Calculations on cubic PdBa2S (space group Fd-3m) with r²SCAN yield an atomic volume of 33.8 Å³/atom.
With r²SCAN+rVV10, we obtain for In2Zn2O5 (space group P-3m1) an atomic volume of 11.8 Å³/atom.
With GGA-PBEsol, we obtain for rhombohedral SnLa2SrO6 (space group R-3) an atomic volume of 15.5 Å³/atom.
With LDA, we obtain for tetragonal Ag2Cs3I (space group P4/mmm) (remark: doubtful: it relaxed to a cell whose proportions differ from the given one's by over 8%) an atomic volume of 38.2 Å³/atom.